Computed values

Compound & Space group & System & Theory & Remark & Result \\
\hline
Ba2NiPtRu2Ge4 & P-4m2 & +0.75% biaxial strain in the (001) plane & optB88-vdW & - & density of states within about 0.2 eV of the Fermi energy 0.379 states/eV per atom \\
orthorhombic Pt$_5$IrGe$_3$ & Amm2, No. 38 & - & LDA & - & density of states within about 0.2 eV of the Fermi energy 0.460 states/eV per atom \\
YTaGe & P4/nmm & - & r2SCAN & doubtful: the average over energy may be far from the value at the Fermi level itself, and can even change the other way & density of states within about 0.2 eV of the Fermi energy 0.930 states/eV per atom \\
cubic LiPt$_3$ & Pm$\bar{3}$m, No. 221 & fixed ErPt$_3$ cell & PBEsol & doubtful & density of states within about 0.2 eV of the Fermi energy 0.761 states/eV per atom; avg. Fermi velocity v$_F$ 4.110 10⁵ m/s \\
tetragonal Pt$_2$Ag$_3$ & I4/mmm, No. 139 & - & HSEsol & - & density of states within about 0.2 eV of the Fermi energy 0.306 states/eV per atom \\
cubic Ba$_2$HfMoO$_6$ & Fm$\bar{3}$m, No. 225 & - & PBEsol+SOC & - & density of states within about 0.2 eV of the Fermi energy 0.435 states/eV per atom \\
TaMn2AlB4 & Pmmm & - & rSCAN & - & density of states within about 0.2 eV of the Fermi energy 0.448 states/eV per atom; spin polarization near E$_F$ -61.34 %; maximum local spin moment 2.517 Bohr magnetons \\
monoclinic PbGe$_3$Se$_6$ & Pm, No. 6 & - & LDA & - & density of states within about 0.2 eV of the Fermi energy 0.354 states/eV per atom \\
SrNi2GaAl & I-4m2 & - & BLYP & - & density of states within about 0.2 eV of the Fermi energy 0.636 states/eV per atom \\
cubic Ir$_2$Si & Fm$\bar{3}$m, No. 225 & - & r2SCAN-L & - & density of states within about 0.2 eV of the Fermi energy 0.844 states/eV per atom; avg. Fermi velocity v$_F$ 6.312 10⁵ m/s \\
hexagonal Ti$_6$CoS$_2$ & P$\bar{6}$2m, No. 189 & +5.4% [0001]/[1$\bar{1}$00] shear strain & r2SCAN & - & density of states within about 0.2 eV of the Fermi energy 0.615 states/eV per atom; E$_{strained}$ − E$_{unstrained}$ 13.03 meV atom⁻¹; shear stress 5.348 GPa \\
tetragonal HfRhIn$_5$ & P4/mmm, No. 123 & - & r2SCAN+rVV10 & - & density of states within about 0.2 eV of the Fermi energy 0.370 states/eV per atom \\